BaAlAgGe2 (I-4m2)
functional: PET-OMAD-S (machine-learned potential)
mean atomic volume: 21.9 Å3/atom

BaSn2S3 (I4/mmm)
functional: DFT (LDA)
formation energy: -1.04 eV atom⁻¹

SiO2 (C2/m)
functional: DFT-PBEsol
static ε_r: 9.4
experiment: SiO2 (amorphous, vitreous silica): static permittivity 3.8 (293 K)

Al3Ge (Fm-3m)
functional: HSE03
remark: without LO-TO splitting
ω_max(Γ): 231 cm^-1

Zr2HfC2 (C2/m)
functional: r2SCAN+SOC
calculated E_g: 0.00 eV

BeS (P42/mnm)
functional: r2SCAN+D3(BJ)-ATM
mean atomic volume: 14.9 Å3/atom

ZnLaPN (R3m)
functional: BLYP
near-Fermi-level density of states (DOS, window half-width ≈ 0.2 eV): 1.075 states/eV per atom
average Fermi velocity: 2.038 10⁵ m/s

NbPd2 (Immm)
functional: RPA@r2SCAN
formation energy: -0.47 eV atom⁻¹

Cu2BeGeSe4 (I-42m)
functional: r2SCAN+rVV10
formation energy: -0.42 eV atom⁻¹

CdK2GeTe4 (I-4)
functional: DFT (LDA)
mean atomic volume: 35.0 Å3/atom

WTi4 (R-3m)
functional: DFT-PBEsol
formation energy: 0.03 eV atom⁻¹

FeNi3Al4 (P4/mmm), +2.4% biaxial strain in the (100) plane, other dimensions held
functional: PET-OMAD-S (machine-learned potential)
lowest zone-center optical phonon frequency (negative if imaginary): 110.8 cm^-1

Na2SrSiTe4 (I-42m)
functional: MS2
remark: doubtful: it includes the strain energy of another functional's geometry
formation energy: -0.85 eV atom⁻¹

Ga6N2P2SbAs (P1)
functional: DFT-r2SCAN
calculated density: 5.312 g/cm3
mean distance to the closest neighbouring atom: 2.134 Å
a: 6.428 Å
unit-cell parameter b: 6.431 Å
lattice parameter c: 6.482 Å
average Ga-site bond length (first coordination sphere): 2.176 Å

AlTi4O2S (P-6m2)
functional: r2SCAN-L
near-Fermi-level density of states (DOS, window half-width ≈ 0.2 eV): 0.627 states/eV per atom

Mg5SeTe4 (I-4m2), -3% (001) biaxial strain, out-of-plane dimension fixed
functional: DFT-r2SCAN
mean distance to the closest neighbouring atom: 2.684 Å
shortest Te–X distance (X in the first shell): 2.730 Å
distance from tellurium to the furthest atom in its first coordination sphere: 2.736 Å